Computed values

isolated neutral C–Tc diatomic system, zero of energy at infinitely separated atoms, lowest electronic state obtained by scalar-relativistic LDA (remark: not checked against measurements) → potential energy of interaction with the atoms 0.15 Å apart 8525.3 eV, potential energy of interaction with the atoms 0.2 Å apart 5011.4 eV, potential energy of interaction with the atoms 0.25 Å apart 3206.9 eV, potential energy of interaction with the atoms 0.3 Å apart 2112.4 eV, potential energy of interaction with the atoms 0.35 Å apart 1433.9 eV, potential energy of interaction with the atoms 0.4 Å apart 1004.0 eV
isolated neutral F–Sn diatomic system, zero of energy at infinitely separated atoms, lowest electronic state obtained by scalar-relativistic PBE0 (remark: not checked against measurements) → potential energy of interaction with the atoms 0.5 Å apart 900.5 eV, potential energy of interaction with the atoms 0.6 Å apart 504.3 eV, potential energy of interaction with the atoms 0.7 Å apart 297.6 eV, potential energy of interaction with the atoms 0.8 Å apart 183.8 eV, potential energy of interaction with the atoms 0.9 Å apart 116.8 eV, potential energy of interaction with the atoms 1 Å apart 73.23 eV
isolated neutral C–Ca diatomic system, zero of energy at infinitely separated atoms, lowest electronic state obtained by scalar-relativistic r2SCAN (remark: not checked against measurements) → potential energy of interaction with the atoms 0.8 Å apart 66.11 eV, potential energy of interaction with the atoms 0.9 Å apart 37.67 eV, potential energy of interaction with the atoms 1 Å apart 21.71 eV, potential energy of interaction with the atoms 1.1 Å apart 12.74 eV, potential energy of interaction with the atoms 1.2 Å apart 7.553 eV, potential energy of interaction with the atoms 1.3 Å apart 4.386 eV
isolated neutral As–Se diatomic system, zero of energy at infinitely separated atoms, lowest electronic state obtained by scalar-relativistic Hartree-Fock (remark: not checked against measurements) → potential energy of interaction with the atoms 0.25 Å apart 11349.0 eV, potential energy of interaction with the atoms 0.3 Å apart 7356.2 eV, potential energy of interaction with the atoms 0.35 Å apart 4894.0 eV, potential energy of interaction with the atoms 0.4 Å apart 3422.9 eV, potential energy of interaction with the atoms 0.45 Å apart 2452.7 eV, potential energy of interaction with the atoms 0.5 Å apart 1783.7 eV
isolated neutral N–Ge diatomic system, zero of energy at infinitely separated atoms, lowest electronic state obtained by scalar-relativistic Hartree-Fock (remark: not checked against measurements) → potential energy of interaction with the atoms 0.125 Å apart 10636.6 eV, potential energy of interaction with the atoms 0.15 Å apart 7656.8 eV, potential energy of interaction with the atoms 0.2 Å apart 4349.7 eV, potential energy of interaction with the atoms 0.25 Å apart 2734.0 eV, potential energy of interaction with the atoms 0.3 Å apart 1856.3 eV, potential energy of interaction with the atoms 0.35 Å apart 1289.1 eV
isolated neutral O–Ge diatomic system, zero of energy at infinitely separated atoms, lowest electronic state obtained by scalar-relativistic ωB97M-V (remark: not checked against measurements) → potential energy of interaction with the atoms 0.45 Å apart 701.0 eV, potential energy of interaction with the atoms 0.5 Å apart 509.5 eV, potential energy of interaction with the atoms 0.6 Å apart 285.7 eV, potential energy of interaction with the atoms 0.7 Å apart 170.1 eV, potential energy of interaction with the atoms 0.8 Å apart 103.0 eV, potential energy of interaction with the atoms 0.9 Å apart 58.95 eV
isolated neutral He–Ta diatomic system, zero of energy at infinitely separated atoms, lowest electronic state obtained by scalar-relativistic PBE0 (remark: not checked against measurements; lacks spin-orbit coupling, which matters here) → potential energy of interaction with the atoms 2 Å apart 0.446 eV, potential energy of interaction with the atoms 2.2 Å apart 0.325 eV, potential energy of interaction with the atoms 2.4 Å apart 0.234 eV, potential energy of interaction with the atoms 2.6 Å apart 0.161 eV, potential energy of interaction with the atoms 2.8 Å apart 0.105 eV, potential energy of interaction with the atoms 3 Å apart 0.065 eV
isolated neutral Cl–Bi diatomic system, zero of energy at infinitely separated atoms, lowest electronic state obtained by scalar-relativistic LDA (remark: not checked against measurements) → potential energy of interaction with the atoms 0.3 Å apart 8212.0 eV, potential energy of interaction with the atoms 0.35 Å apart 5549.0 eV, potential energy of interaction with the atoms 0.4 Å apart 3860.5 eV, potential energy of interaction with the atoms 0.45 Å apart 2752.0 eV, potential energy of interaction with the atoms 0.5 Å apart 2013.8 eV, potential energy of interaction with the atoms 0.6 Å apart 1154.0 eV
isolated neutral C–Co diatomic system, zero of energy at infinitely separated atoms, lowest electronic state obtained by scalar-relativistic PBE0 (remark: not checked against measurements) → potential energy of interaction with the atoms 0.1 Å apart 11469.5 eV, potential energy of interaction with the atoms 0.125 Å apart 7984.4 eV, potential energy of interaction with the atoms 0.15 Å apart 5806.7 eV, potential energy of interaction with the atoms 0.2 Å apart 3312.2 eV, potential energy of interaction with the atoms 0.25 Å apart 2034.0 eV, potential energy of interaction with the atoms 0.3 Å apart 1330.8 eV
isolated neutral Si–Rh diatomic system, zero of energy at infinitely separated atoms, lowest electronic state obtained by scalar-relativistic ωB97M-V (remark: not checked against measurements) → potential energy of interaction with the atoms 0.5 Å apart 1178.1 eV, potential energy of interaction with the atoms 0.6 Å apart 672.1 eV, potential energy of interaction with the atoms 0.7 Å apart 407.1 eV, potential energy of interaction with the atoms 0.8 Å apart 254.1 eV, potential energy of interaction with the atoms 0.9 Å apart 158.5 eV, potential energy of interaction with the atoms 1 Å apart 96.45 eV
isolated neutral He–Pb diatomic system, zero of energy at infinitely separated atoms, lowest electronic state obtained by scalar-relativistic PBE0 (remark: not checked against measurements) → potential energy of interaction with the atoms 0.1 Å apart 9940.8 eV, potential energy of interaction with the atoms 0.125 Å apart 6762.7 eV, potential energy of interaction with the atoms 0.15 Å apart 4806.2 eV, potential energy of interaction with the atoms 0.2 Å apart 2676.9 eV, potential energy of interaction with the atoms 0.25 Å apart 1659.7 eV, potential energy of interaction with the atoms 0.3 Å apart 1104.4 eV
isolated neutral As–Re diatomic system, zero of energy at infinitely separated atoms, lowest electronic state obtained by scalar-relativistic ωB97M-V (remark: not checked against measurements) → potential energy of interaction with the atoms 0.8 Å apart 496.0 eV, potential energy of interaction with the atoms 0.9 Å apart 303.4 eV
isolated neutral Fe–Hf diatomic system, zero of energy at infinitely separated atoms, lowest electronic state obtained by scalar-relativistic r2SCAN (remark: not checked against measurements) → potential energy of interaction with the atoms 0.3 Å apart 10259.2 eV, potential energy of interaction with the atoms 0.35 Å apart 6801.6 eV, potential energy of interaction with the atoms 0.4 Å apart 4591.4 eV, potential energy of interaction with the atoms 0.45 Å apart 3180.4 eV, potential energy of interaction with the atoms 0.5 Å apart 2264.7 eV, potential energy of interaction with the atoms 0.6 Å apart 1213.0 eV
isolated neutral Al–Ta diatomic system, zero of energy at infinitely separated atoms, lowest electronic state obtained by scalar-relativistic CCSD(T) (remark: not checked against measurements; lacks spin-orbit coupling, which matters here) → potential energy of interaction with the atoms 1.5 Å apart 13.88 eV, potential energy of interaction with the atoms 1.6 Å apart 8.937 eV, potential energy of interaction with the atoms 1.8 Å apart 3.210 eV, potential energy of interaction with the atoms 2.2 Å apart -0.928 eV, potential energy of interaction with the atoms 2.4 Å apart -1.707 eV
an isolated pair of neutral Si and Sb atoms, lowest electronic state found, relative to the separate atoms by scalar-relativistic CCSD(T) (remark: not checked against measurements) → potential energy of interaction with the atoms 1.3 Å apart 34.48 eV, potential energy of interaction with the atoms 1.4 Å apart 22.70 eV, potential energy of interaction with the atoms 1.5 Å apart 14.35 eV, potential energy of interaction with the atoms 1.6 Å apart 8.427 eV, potential energy of interaction with the atoms 1.8 Å apart 1.468 eV, potential energy of interaction with the atoms 2 Å apart -1.521 eV
an isolated pair of neutral Mg and Ir atoms, lowest electronic state found, relative to the separate atoms by scalar-relativistic PBE0 (remark: not checked against measurements) → potential energy of interaction with the atoms 0.25 Å apart 8733.3 eV, potential energy of interaction with the atoms 0.3 Å apart 5569.1 eV, potential energy of interaction with the atoms 0.35 Å apart 3735.1 eV, potential energy of interaction with the atoms 0.4 Å apart 2605.6 eV, potential energy of interaction with the atoms 0.45 Å apart 1861.8 eV, potential energy of interaction with the atoms 0.5 Å apart 1349.5 eV